First-principles data

## monoclinic NiW<sub>2</sub>P<sub>3</sub> (space group C2/m, no. 12), neutral vacancy on the Ni sublattice, under Ni-rich growth conditions, 2a site at x = 0, y = 0, z = 0
r2SCAN results
remark: Another defect let the crystal relax to a form that is 9 meV per atom lower, so the crystal may be unstable, though in a metal so small a gain may come from the sampling of k-points
unrelaxed formation energy: 0.63 eV
change of net moment: 0.0 μB

## monoclinic Sn<sub>3</sub>Ba<sub>2</sub>O<sub>8</sub> (space group C2/m, no. 12), native Sn interstitial
r²SCAN with HSE06 band edges results
unpaired electrons (charge +4): 0.00
unpaired electrons (charge +3): 1

## rhombohedral Al<sub>3</sub>RhHf<sub>2</sub> (space group R-3m, no. 166), (01-12) slab, terminated by 2 Al over Hf
r2SCAN results
work function: 4.42 eV

## Zr3TiO8 (space group I-42m), O vacancy, site 8i at 0.21 0.21 0.16
r²SCAN with HSE06 band edges results
remark: further charges may be stable
emission width at 300 K (hole capture at charge 0): 0.61 eV

## cubic boron arsenide (space group F-43m, no. 216), Si-on-B substitution
HSE06 results
remark: shallow levels aren't counted
only stable charge: 1 e

## monoclinic MnOHBr (space group C2/m, no. 12)
HSE06 results
calculated layer band gap: 4.39 eV

## orthorhombic SnMg<sub>2</sub>S<sub>4</sub> (space group Pnma, no. 62), Cr-on-Sn substitution
HSE06 results
transition level above valence band (+2/+1): 0.06 eV
transition level below conduction band (+2/+1): 3.18 eV
transition level above valence band (+1/0): 0.25 eV
transition level below conduction band (+1/0): 2.99 eV
transition level above valence band (0/-1): 1.61 eV
transition level below conduction band (0/-1): 1.63 eV

## hexagonal cadmium sulphide (space group P6<sub>3</sub>mc, no. 186), (10-10) slab, terminated by half a layer of Cd<sub>2</sub>S<sub>2</sub> over CdS, from the bulk band edges
HSE06 results
electron affinity: 4.65 eV
experiment: CdS (wurtzite, P63mc): electron affinity 4.73 eV

## B82-AlZr<sub>2</sub> (space group P6<sub>3</sub>/mmc, no. 194), isolated Si solute atom
r2SCAN results
remark: it replaces Al; with a chemical potential of -1.16 eV for the replaced atom
heat of solution from its element: -1.88 eV

## monoclinic strontium monofluorophosphate (space group P2<sub>1</sub>/c, no. 14), (001) slab, terminated by O over OF, from the bulk band edges
HSE06 results
ionization energy: 8.41 eV

## triclinic Cs<sub>2</sub>PSe<sub>5</sub> (space group P-1, no. 2), (101) slab, terminated by Cs over 3 Se, from the bulk band edges
r²SCAN+rVV10 results
ionization energy: 4.31 eV

## trigonal Ru<sub>2</sub>SrO<sub>6</sub> (space group P-31m, no. 162), (10-11) slab, terminated by 2 O over Ru, from the bulk band edges
r2SCAN results
ionization energy: 6.07 eV

## orthorhombic InBiTe (space group Pnma, no. 62), (101) slab, terminated by Te over InTe, from the bulk band edges
r²SCAN+rVV10 results
ionization energy: 5.19 eV

## B1 hafnium mononitride, neutral vacancy on the N sublattice, N-rich
r2SCAN results
formation energy: 3.36 eV

## Pb3O(OH)2I2 (space group C2/m), (001) surface, ending in I over Pb, from the bulk band edges
HSE06 results
ionization energy: 6.26 eV

## trigonal ordered MgSe<sub>0.5</sub>S<sub>0.5</sub> (space group P3m1, no. 156), Mn-on-Mg substitution, 1b site (1/3, 2/3, 0.48)
r²SCAN with HSE06 band edges results
unpaired electrons (charge +1): 4
unpaired electrons (charge 0): 5